slab model of the antipolar orthorhombic Pbca ZrO2 (010) surface (free-standing, 6 cation layers), ε∥ = -1.5% (biaxial), both faces clean, (hkl) in the 10.1 × 5.3 × 5.1 Å setting by one-shot HSE06 on r2SCAN+rVV10 orbitals and geometries (remark: not checked against measurements) → surface energy (mean of both faces, relative to the equally strained crystal) 1.67 J/m2, energy relative to the bulk monoclinic (P21/c) phase without strain 504.6 meV per cation, energy of the equally strained crystal that it was cut from relative to the bulk monoclinic (P21/c) phase without strain 73.5 meV per cation
a free-standing (110) film of 16 cation layers cut from polar orthorhombic (Pca21) HfO2, polar axis c, bare by one-shot HSE06 on r2SCAN+rVV10 orbitals and geometries (remark: not checked against measurements) → surface energy (mean of both faces) 1.67 J/m2, energy relative to the bulk monoclinic (P21/c) phase 310.2 meV per cation, energy of the crystal that it was cut from relative to the bulk monoclinic (P21/c) phase 71.9 meV per cation
a free-standing (101) film of 5 cation layers cut from tetragonal (P42/nmc) Hf0.5Zr0.5O2, indexed on a 3.6 × 3.6 × 5.2 Å cell, Hf and Zr in alternate planes, with 1 × (O replaced by 2 F) on each face per 45 Å² cell by LDA on r2SCAN+rVV10 geometries (remark: not checked against measurements) → surface energy (mean of both faces, relative to the crystal and free HF and H2O at 0 K) 0.53 J/m2, energy relative to the bulk monoclinic (P21/c) phase and free HF and H2O at 0 K 232.6 meV per cation, energy of the crystal that it was cut from relative to the bulk monoclinic (P21/c) phase 84.7 meV per cation, energy change from the bare film (per O replaced by 2 F, taking up HF and giving off H2O, negative if favorable) -2.584 eV, magnitude of the difference between its faces' vacuum levels 0.03 eV